formula	symmetry	system	functional	E$_f$ [eV atom⁻¹]
orthorhombic Lu$_2$ZnO$_4$	Pnma	-	DFT-r2SCAN	-3.1
MgCo2Si4O10F2	P1	-	r2SCAN+U+rVV10	-2.8
orthorhombic BaAg$_4$O$_3$	Pbcm	-	r2SCAN+rVV10	-0.9
Ho4Ga2AlSi2	C2/m	-	DFT-r2SCAN	-0.8
tetragonal CrNb$_{15}$O$_{13}$	P4/mmm	-	DFT-r2SCAN	-2.0
orthorhombic YSbSe$_4$	Pnma	-	r2SCAN+rVV10	-1.0
orthorhombic Zr$_3$MoN$_6$	Pnma	-	DFT-r2SCAN	-1.3
orthorhombic ZrTiVO$_6$	Pca2$_1$	-	r2SCAN+U	-3.2
tetragonal Hg$_2$GeBi$_4$	I4/mmm	-	r2SCAN+rVV10	0.2
monoclinic CaBi$_2$SiO$_6$	C2/c	-	DFT-r2SCAN	-2.3
MgPNS2	R-3	-	r2SCAN+rVV10	-0.8
monoclinic YAu$_3$O$_6$	C2/c	-	DFT-r2SCAN	-1.1
rhombohedral NbMoSn$_2$	R$\bar{3}$m	-	DFT-r2SCAN	0.0
rhombohedral Sr$_4$S$_3$	R$\bar{3}$m	-	DFT-r2SCAN	-2.1
rhombohedral ordered In$_{0.25}$Ga$_{0.75}$Te$_2$Cl$_3$	R32	-	r2SCAN+rVV10	-0.9
rhombohedral La$_8$Ti$_5$Tc$_3$O$_{28}$	R$\bar{3}$m	-	r2SCAN+U	-3.3
orthorhombic CrMnAsF	Pmmn	-	r2SCAN+rVV10	-1.2
monoclinic TiSiOF$_6$	Cc	-	r2SCAN+rVV10	-3.5
hexagonal Co$_3$H	P6$_3$/mmc	-	DFT-r2SCAN	0.0
orthorhombic Ti$_2$ReO$_6$	Pbcn	-	DFT-r2SCAN	-2.7
ScRh3O6	P21/c	-	DFT-r2SCAN	-1.6
monoclinic Nb$_3$N$_4$	C2/c	treated as non-magnetic	DFT-r2SCAN	-1.2
orthorhombic Ru$_2$AgP$_3$	Pnma	-	r2SCAN+rVV10	-0.3
hexagonal Cr$_2$Ga$_2$C	P6$_3$/mmc	-	DFT-r2SCAN	-0.1